a free-standing (101) film of 4 cation layers cut from polar orthorhombic (Pca21) ZrO2, polar axis c, 1×2 cell, with 1 × (O²⁻ added on the positive face and O²⁻ taken off on the negative face) per 74 Å² cell; r2SCAN on r2SCAN+rVV10 geometries (remark: not checked against measurements); bulk energy of the parent phase with respect to monoclinic P21/c bulk: 50.0 meV per cation
free-standing HfO₂ slab (parent phase: polar orthorhombic Pca21, orientation: (001), cation layers: 2), polar axis c, with 1 × (F⁻ added on the positive face and O replaced by F on the negative face) per 26 Å² cell, faces named by its polarization as cut; LDA on r2SCAN+rVV10 geometries (remark: not checked against measurements); bulk energy of the parent phase with respect to monoclinic P21/c bulk: 48.6 meV per cation
free-standing Hf₀.₅Zr₀.₅O₂ slab (parent phase: polar orthorhombic Pca21, orientation: (111), cation layers: 2), polar axis c, Hf and Zr in alternate planes, bare; PBEsol on r2SCAN+rVV10 geometries (remark: not checked against measurements); bulk energy of the parent phase with respect to monoclinic P21/c bulk: 55.2 meV per cation; ΔE_vac (P+ surface minus P− surface): -0.70 eV